First-principles data

HCHO adsorbed on Ni/Si-terminated NiSi(111)
functional: rev-vdW-DF2
remark: this method missed its lab check
adsorbate binding energy (negative = attractive): -2.24 eV
reaction energy to form it from the gases CH4, H2O and H2: 0.10 eV

gas-phase reaction HfCp2Cl2 + SiH(OSiH3)3 → Hf(Si(OSiH3)3)CpCl2 + CpH, second reactant: a molecular model of a hydride; surface modeled: silica
functional: ωB97M-V//ωB97X-D3(BJ)
remark: not checked against measurements
ΔH_rxn at 298 K: 180.6 kJ mol⁻¹
reaction free energy ΔG at 100 °C and 1 bar: 174.9 kJ mol⁻¹
reaction free energy ΔG at 200 °C and 1 bar: 174.6 kJ mol⁻¹
reaction free energy ΔG at 300 °C and 1 bar: 174.5 kJ mol⁻¹
reaction free energy ΔG at 400 °C and 1 bar: 174.6 kJ mol⁻¹